| compound | space group | case | method | remark | result |
|---|---|---|---|---|---|
| TiPd₆Bi | No. 123 | V_Ti×, 32 atoms/cell | HSE06 | - | mean density of states in a window of roughly ±0.4 eV centred on EF 0.294 states/eV per atom |
| NbPdSi | P-62m | - | PBEsol | without LO-TO splitting | ω_max(Γ) 377 cm^-1 |